compound; symmetry; case; method; remark; result
F on O's site in amorphous In-Ga oxide (In:Ga = 1:1); -; at an O site originally bonded to Ga at 1.90 Å, Ga at 1.92 Å, In at 2.24 Å; DD-PBE0; "a learned potential made the glass; not checked against measurements; one site in one model; one of its charges may have a lower form; may include the glass's own relaxation"; (+/-) defect level below the bottom of the conduction band -0.35 eV
one F atom replacing one O atom in amorphous In-Ga-Zn oxide (In:Ga:Zn atomic ratio 1:3:2); -; per-site values, averaged; HSE06 (relaxed in HSE06); "a learned potential made the glass; not checked against measurements; some of its traps are shallow in r2SCAN, and may ionise in a larger cell"; (+/-) defect level below the bottom of the conduction band -0.33 eV
interstitial O in amorphous Ga-Zn-O with an Ga/Zn atomic ratio of 2/1; -; at a site where it rests at charge 0 as a peroxide ion, with O bonded to Ga at 1.95 Å, Zn at 2.03 Å, Ga at 2.03 Å, and O bonded to Ga at 1.99 Å, Zn at 2.22 Å; DD-PBE0; "a learned potential made the glass; not checked against measurements, and a related check on crystals missed; one site in one model; includes a lasting rearrangement of the glass"; "(0/2-) defect level below the bottom of the conduction band 2.38 eV; (0/2-) defect level above the top of the valence band 2.12 eV"
interstitial O in amorphous Ga-Zn oxide (Ga:Zn = 1:1); -; at a site where it rests at charge 0 as a peroxide ion, with O bonded to Ga at 1.92 Å, Ga at 1.93 Å, and O bonded to Zn at 2.04 Å, Zn at 2.13 Å; r2SCAN; "a learned potential made the glass; not checked against measurements, and a related check on crystals missed; the RPA puts such levels lower in energy; one site in one model; may include the glass's own relaxation; includes a lasting rearrangement of the glass"; (0/2-) defect level below the bottom of the conduction band 1.30 eV
an O vacancy in amorphous In-Si oxide (In:Si = 5:1); -; mean over sites; r2SCAN; "a learned potential made the glass; not checked against measurements; the RPA puts such levels lower in energy; leaves out sites that trap nothing, so probably too deep for the whole film; some of its traps are shallow in r2SCAN, and may ionise in a larger cell"; "(2+/0) defect level below the bottom of the conduction band -0.71 eV; (+2/0) charge transition level below the conduction band minimum, after any downhill hop in each charge state -0.89 eV; thermodynamic +2/0 transition level measured down from the CBM, both charges on a single site -0.57 eV"
substitutional F at the O site in low-density amorphous InGaZnO4 (ρ = 5.24 g/cm³); -; at an O position whose bonds measured 1.99 and 2.00 Å to Zn and 2.05 and 2.16 Å to In before the defect was created; HSE06 (relaxed in HSE06); "a learned potential made the glass; not checked against measurements; one site in one model; one of its charges may have a lower form; the ion has left its site, so it's more like an interstitial near a neutral vacancy; includes a lasting rearrangement of the glass"; (+/-) defect level below the bottom of the conduction band -0.47 eV
molybdenite (MoS2); P6_3/mmc; Ca(Mo); DD-RSH-CAM; the carriers may be the host's own; (-/2-) defect level below the bottom of the conduction band 0.60 eV
rutile (TiO2); -; Ru(i); HSE06; "a lower state may be missing; less sure for a partly filled d or f shell; the host's gap is unsure; this method missed its lab check"; (2+/+) defect level below the bottom of the conduction band 0.16 eV
O_i in a-In-Ga-Zn-O (In:Ga:Zn = 5:1:6); -; site that relaxes to a peroxide ion in charge state 0, with one O bonded to two Zn at 1.97 and 1.99 Å and the second O to two In at 2.15 and 2.24 Å; HISS; "a learned potential made the glass; not checked against measurements, and a related check on crystals missed; one site in one model; includes a lasting rearrangement of the glass"; "(0/2-) defect level below the bottom of the conduction band 1.02 eV; (0/2-) defect level above the top of the valence band 2.08 eV"
interstitial H in amorphous In-Mg oxide (In:Mg = 5:1); -; 145-atom sample no. 2; HISS; "a learned potential made the glass; not checked against measurements"; "position of the (+1/-1) defect level below the bottom of the conduction band (energetically most favourable site for each charge, hydride centres only at -1) -0.88 eV; (+1/-1) charge transition level below the conduction band minimum, between the most stable site of each charge state -0.38 eV"
O vacancy filled by one H in amorphous In2O3 (150-atom simulation cells); -; per-site values, averaged; HISS; "a learned potential made the glass; not checked against measurements; leaves out sites that trap nothing, so probably too deep for the whole film; some of its traps are shallow in r2SCAN, and may ionise in a larger cell"; "(+/-) defect level below the bottom of the conduction band -1.05 eV; (+1/-1) charge transition level below the conduction band minimum, after any downhill hop in each charge state -1.16 eV"
N on O's site in amorphous In-Ga-Zn oxide (In:Ga:Zn = 3:1:1); -; at an O site originally bonded to Zn at 1.92 Å, In at 2.06 Å, In at 2.08 Å; r2SCAN; "a learned potential made the glass; not checked against measurements, and a related check on crystals missed; a single hole may be bound too weakly; one site in one model; includes a lasting rearrangement of the glass"; "(+/0) defect level below the bottom of the conduction band 0.24 eV; (+/0) defect level above the top of the valence band 0.86 eV"
interstitial O in amorphous In-Zn oxide (In:Zn = 2:1); -; at a site where it rests at charge 0 as a peroxide ion, with O bonded to In at 2.11 Å, In at 2.23 Å, and O bonded to Zn at 1.97 Å, In at 2.20 Å; r2SCAN; "a learned potential made the glass; not checked against measurements, and a related check on crystals missed; a single hole may be bound too weakly; one site in one model; includes a lasting rearrangement of the glass"; "(0/-) defect level below the bottom of the conduction band 0.66 eV; (-/2-) defect level below the bottom of the conduction band 0.62 eV; (0/-) defect level above the top of the valence band 0.28 eV; (-/2-) defect level above the top of the valence band 0.32 eV"
sinoite (Si2ON2); -; Ru(i); HSE06; "a lower state may be missing; less sure for a partly filled d or f shell; a charge may not be stable; the carriers may be the host's own; the host's gap may be too narrow; this method missed its lab check"; (2-/3-) defect level below the bottom of the conduction band 0.11 eV